Computed values

## BaPbV2Se6 (P-6m2, no. 187), at a pressure of 4 GPa
PBE results
electronic density of states near the Fermi level (within about 0.2 eV): 0.823 states/eV per atom
spin polarisation in the vicinity of the Fermi level: 72.76 %
largest on-site spin moment: 0.812 μ_B